{"formula": "clean (111) surface of copper in comparison with amorphous SiO2 bearing 4.1 OH per square nanometer", "case": "initial uptake of (cyclopentadienyl)tris(dimethylamido)hafnium after the inhibitor 1-hexyne (100 Pa; a full layer wherever it stays), precursor gas at 10 Pa", "xc": "transition-state theory on rev-vdW-DF2//r2SCAN+rVV10 (no better than guessing on published processes)", "remark": "this method missed its lab check on sticking probabilities; first steps on ideal surfaces, not a film's selectivity; one patch of a glass that a learned potential made; the slab has a lower form; this approach missed its lab check on selectivity; uptake on Cu(111) is rough", "log10 uptake rate on Cu(111) minus log10 uptake rate on SiO2 at 150 °C": -1.6, "log10 uptake rate on Cu(111) minus log10 uptake rate on SiO2 at 250 °C": -46.3, "log10 uptake rate on Cu(111) minus log10 uptake rate on SiO2 at 350 °C": -40.3}